Calculated properties

## Ti$_3$Ir (Cmcm)
vdW-DF results
formation energy from the elements: -0.59 eV atom⁻¹

## TaNb$_3$V (Cm)
vdW-DF-cx results
remark: doubtful: it includes the strain energy of another functional's geometry
mixing enthalpy with respect to I4/m TaNb$_4$ and I4/m TaV$_4$: 32.81 meV atom⁻¹